Calculated properties

Crystal	Symmetry	Functional	E<sub>vac</sub> − E<sub>F</sub> [eV]
tetragonal Ni<sub>2</sub>Pd<sub>3</sub>(103) surface	I4/mmm	DFT-r2SCAN	4.62